Simulation summary

## PbBiO2F in P21/m, +1.5% uniaxial strain along [001]
SevenNet-l3i5 (machine-learned potential) results
energy relative to the unstrained cell: 0.426 meV/atom
uniaxial stress, positive in tension: 0.432 GPa

## wurtzite ZnO in P63mc, +2.25% shear strain between [0001] and [1-100]
GGA-PBEsol results
energy relative to the unstrained cell: 0.678 meV/atom
shear stress: 0.794 GPa

## Ba2BiNbO6 in C2/m, +0.8% uniaxial strain along [001]
r²SCAN results
energy relative to the unstrained cell: 0.522 meV/atom
uniaxial stress, positive in tension: 1.331 GPa

## Ca2Sn3O8 in C2/m, +2% uniaxial strain along [010]
rigid-ion Morse (force field) results
energy relative to the unstrained cell: 3.186 meV/atom
uniaxial stress, positive in tension: 3.651 GPa

## Ba2Zn2AsSbF2 in P4mm, -1.5% uniaxial strain along [100], other dimensions held
r²SCAN results
energy relative to the unstrained cell: 1.760 meV/atom
uniaxial stress, positive in tension: -1.676 GPa

## In2GeTe in I-42d, +0.8% biaxial strain in the (001) plane
vdW-DF-cx results
energy relative to the unstrained cell: 0.685 meV/atom
mean in-plane stress, positive in tension: 0.366 GPa

## Ga2BP3 in P3m1, -2.25% biaxial strain in the (0001) plane, other dimensions held
GGA-PBEsol results
energy relative to the unstrained cell: 13.66 meV/atom
mean in-plane stress, positive in tension: -5.884 GPa

## Ca3Cu2Zn2P4 in P-3m1, -3% uniaxial strain along [0001]
r²SCAN results
energy relative to the unstrained cell: 5.780 meV/atom
uniaxial stress, positive in tension: -3.328 GPa